Relaxed structures from a DFT study of the aqueous cleavage of the Ga-O bond of GaF2(H2O)-OGa(OH)2(H2O) (a cluster model of Ga2O3) by H3PO4; 3 further explicit waters

They can include metastable forms and fragments. Learned potentials proposed many of the starting structures.

An intermediate (2 F, 2 Ga, 15 H, 12 O and 1 P atoms, singlet), relaxed in B3LYP-D4 in a continuum of water:
32
pbc="F F F"
O -1.695 1.909 -0.114
Ga -2.173 0.067 -0.466
O -0.483 -0.657 3.176
O 3.157 -0.959 -1.793
O -0.714 -1.141 -0.447
Ga 1.16 -1.04 -1.138
O -1.79 0.474 -2.46
F 0.596 -0.272 -2.792
F 1.126 -2.776 -1.818
O 2.869 2.249 1.057
P 1.536 1.342 0.993
O 1.754 0.28 2.059
O 0.339 2.248 1.235
O 1.489 0.728 -0.421
O -3.939 -0.356 -0.729
O -2.438 -0.239 1.525
O 1.899 -1.855 0.607
H -1.584 2.429 -0.927
H 0.363 -0.274 2.816
H 3.468 -0.056 -1.973
H 1.883 -1.135 1.314
H -2.375 0.017 -3.085
H -0.849 0.205 -2.701
H -0.766 -1.76 0.297
H 3.333 -1.469 -2.601
H -4.225 -0.236 -1.645
H -0.636 -0.206 4.02
H -0.812 2.057 0.475
H -3.069 0.361 1.953
H -1.653 -0.356 2.16
H 1.387 -2.605 0.948
H 2.841 3.026 0.475

The products' complex (2 F, 2 Ga, 15 H, 12 O and 1 P atoms, singlet), relaxed in B3LYP-D4 in a continuum of water:
32
pbc="F F F"
O -1.256 -1.714 -0.557
Ga 0.413 -2.366 -1.3
O -2.178 -2.117 1.833
O 1.642 -1.27 -0.404
O 0.118 -1.665 -2.999
Ga -0.447 1.345 1.555
O 0.597 -0.363 1.831
F -0.215 1.955 3.287
F -2.098 0.541 1.945
O 1.556 1.191 -1.422
P 0.002 1.54 -1.562
O -0.199 3.013 -1.619
O -0.518 0.821 -2.853
O -0.676 0.869 -0.34
O 0.693 -4.138 -1.014
O -1.242 3.172 0.979
O 1.47 2.2 1.199
H -1.184 -0.72 -0.486
H -2.171 -1.142 2.002
H 2.517 -1.674 -0.295
H 0.872 -1.786 -3.596
H 1.038 -0.729 0.997
H 1.292 -0.287 2.504
H 1.703 0.246 -1.093
H -1.558 -2.018 0.362
H -0.266 -0.178 -2.946
H -1.543 -2.489 2.464
H 0.211 -4.689 -1.649
H -0.969 3.923 1.532
H -0.949 3.377 0.056
H 1.488 3.17 1.264
H 1.854 1.981 0.325

The products' complex (2 F, 2 Ga, 15 H, 12 O and 1 P atoms, singlet), relaxed in B3LYP-D4 in a continuum of water:
32
pbc="F F F"
O 1.97 -1.419 1.211
Ga 1.195 2.47 0.586
O 2.098 4.052 0.367
O -1.651 1.937 -2.104
O 0.754 1.727 -1.134
Ga 0.473 -1.944 -0.027
O 1.746 -3.329 -0.945
F 1.214 -0.748 -1.292
F -0.047 -3.371 1.037
O -2.548 -0.344 -0.877
P -2.134 -0.218 0.566
O -2.367 1.201 1.162
O -3.12 -1.172 1.385
O -0.684 -0.629 0.826
O 2.138 1.13 1.453
O -0.946 -2.389 -1.464
O -0.479 2.814 1.314
H 1.869 -1.789 2.102
H 3.019 3.908 0.104
H -1.644 1.861 -3.071
H -0.435 3.178 2.211
H 1.923 -3.157 -1.885
H 1.431 -4.247 -0.892
H 0.945 0.741 -1.207
H -2.057 1.098 -1.773
H 3.034 1.406 1.696
H -1.405 -3.228 -1.292
H -2.958 -1.191 2.344
H -1.648 -1.677 -1.436
H 2.043 -0.402 1.32
H -1.547 1.862 1.217
H -0.181 1.868 -1.504

The reactants' complex (2 F, 2 Ga, 15 H, 12 O and 1 P atoms, singlet), relaxed in B3LYP-D4 in a continuum of water:
32
pbc="F F F"
O -3.291 0.404 -1.777
Ga -1.858 0.245 -0.641
O -1.37 2.212 -0.697
O -2.049 0.379 1.292
O -0.06 -0.161 -1.094
Ga 1.256 -1.595 -0.713
O 0.963 -1.544 1.28
F 2.622 -2.856 -0.607
F -0.097 -2.926 -0.861
O 0.224 0.721 2.243
P 1.047 1.979 1.876
O 0.196 2.985 1.116
O 1.495 2.672 3.274
O 2.367 1.623 1.223
O -2.293 -1.751 -0.464
O 1.572 -1.622 -2.781
O 2.628 -0.135 -0.568
H -3.405 1.309 -2.101
H -2.137 2.808 -0.696
H -1.112 0.569 1.746
H -2.399 -0.432 1.695
H 0.692 -0.642 1.676
H 0.301 -2.189 1.578
H 0.39 0.63 -1.427
H -0.728 2.538 0.055
H 0.744 2.998 3.797
H -1.482 -2.323 -0.628
H -2.971 -2.032 -1.1
H 1.966 -2.453 -3.098
H 0.772 -1.482 -3.316
H 2.499 0.576 0.176
H 3.519 -0.504 -0.458
